Calculated properties

Si0.5Ge0.5(100)-(2×1), with one H on each dimer atom, then modified (added O: 3.3 per nm²), recoil ejection of SiHO from the surface, kick along the outward normal to the group SiHO as a whole with ligands that it shared with its neighbours, which has 1 Si-Ge, 1 Si-O and 1 O-Si bonds to the surface and whose Si lies 1.36 Å below the highest atom, 1.22 nm² cell at 0 K, one trajectory after a recoil of 11.79 eV by r2SCAN molecular dynamics -> force on the SiHO group directed back towards the surface at 7.86 fs 7.44 eV/Å, force on the SiHO group directed back towards the surface at 16.75 fs 6.14 eV/Å, force on the SiHO group directed back towards the surface at 28.75 fs 3.31 eV/Å, force on the SiHO group directed back towards the surface at 43.75 fs 2.00 eV/Å, force on the SiHO group directed back towards the surface at 63.25 fs 1.21 eV/Å, force on the SiHO group directed back towards the surface at 88.75 fs 0.39 eV/Å